orthorhombic SrCaIr4Ge4 [Cmmm] by DFT-PBEsol → polycrystalline longitudinal elastic wave velocity vl 4.517 km s⁻¹, S-wave velocity of the polycrystalline material 2.608 km s⁻¹, elastic Debye temperature θD 328.2 K
orthorhombic Fe3CoNi2Ge2 [Fmmm] by DFT-PBEsol → polycrystalline longitudinal elastic wave velocity vl 5.876 km s⁻¹, S-wave velocity of the polycrystalline material 2.932 km s⁻¹, elastic Debye temperature θD 437.1 K
monoclinic Rh3Cu6In2Sn [C2/m] by DFT-PBEsol → polycrystalline longitudinal elastic wave velocity vl 5.040 km s⁻¹, S-wave velocity of the polycrystalline material 2.608 km s⁻¹, elastic Debye temperature θD 360.8 K
cubic LiHfPtTl [F-43m] by PET-OMAD-S (machine-learned potential) → polycrystalline longitudinal elastic wave velocity vl 3.729 km s⁻¹, S-wave velocity of the polycrystalline material 1.851 km s⁻¹, elastic Debye temperature θD 240.3 K
tetragonal Rb3KNa4S4 [I4mm] by DFT-PBEsol → polycrystalline longitudinal elastic wave velocity vl 3.951 km s⁻¹, S-wave velocity of the polycrystalline material 2.195 km s⁻¹, elastic Debye temperature θD 243.3 K
RbSrMg4 [F-43m] by DFT-PBEsol → polycrystalline longitudinal elastic wave velocity vl 4.008 km s⁻¹, S-wave velocity of the polycrystalline material 2.258 km s⁻¹, elastic Debye temperature θD 234.1 K
Fe5As [Cmmm] by DFT-PBEsol → polycrystalline longitudinal elastic wave velocity vl 5.819 km s⁻¹, S-wave velocity of the polycrystalline material 3.044 km s⁻¹, elastic Debye temperature θD 453.2 K
monoclinic Al6P3SbAs2 [Cm] by DFT-PBEsol → polycrystalline longitudinal elastic wave velocity vl 6.234 km s⁻¹, S-wave velocity of the polycrystalline material 3.447 km s⁻¹, elastic Debye temperature θD 404.9 K
monoclinic La4SeS3Cl4 [Pm] by DFT-PBEsol → polycrystalline longitudinal elastic wave velocity vl 4.693 km s⁻¹, S-wave velocity of the polycrystalline material 2.496 km s⁻¹, elastic Debye temperature θD 291.1 K
cubic ScTiNi4 [F-43m] by MACE-MPA-0 (machine-learned potential) → polycrystalline longitudinal elastic wave velocity vl 6.125 km s⁻¹, S-wave velocity of the polycrystalline material 3.129 km s⁻¹, elastic Debye temperature θD 443.0 K
FeSi-type PdAl by DFT-PBEsol → polycrystalline longitudinal elastic wave velocity vl 5.857 km s⁻¹, S-wave velocity of the polycrystalline material 3.094 km s⁻¹, elastic Debye temperature θD 424.5 K
monoclinic BaCa3Ag4Sn4 [C2] by DFT-PBEsol → polycrystalline longitudinal elastic wave velocity vl 3.735 km s⁻¹, S-wave velocity of the polycrystalline material 2.075 km s⁻¹, elastic Debye temperature θD 235.0 K
IrRhZnAl [F-43m] by PET-MAD-S 1.6 (machine-learned potential) → polycrystalline longitudinal elastic wave velocity vl 5.350 km s⁻¹, S-wave velocity of the polycrystalline material 3.017 km s⁻¹, elastic Debye temperature θD 421.0 K
MgYAu2 [Fm-3m] by PET-OMAD-S (machine-learned potential) → polycrystalline longitudinal elastic wave velocity vl 3.402 km s⁻¹, S-wave velocity of the polycrystalline material 1.482 km s⁻¹, elastic Debye temperature θD 183.7 K
cubic TaZrMn4 [F-43m] by SevenNet-l3i5 (machine-learned potential) → polycrystalline longitudinal elastic wave velocity vl 4.796 km s⁻¹, S-wave velocity of the polycrystalline material 1.833 km s⁻¹, elastic Debye temperature θD 256.9 K
Sc2Co4BCSi2 [Amm2] by hybrid DFT (HSE06) → polycrystalline longitudinal elastic wave velocity vl 8.108 km s⁻¹, S-wave velocity of the polycrystalline material 4.817 km s⁻¹, elastic Debye temperature θD 710.1 K